Computed values

Within PBEsol, a Hf-on-Nb substitution in K2TaNbO6 [R3m] (1/4 substitution) (remark: doubtful) is found to have a cell spin magnetic moment of 0.275 Bohr magnetons and a max. atomic spin moment m_s of 0.025 Bohr magnetons.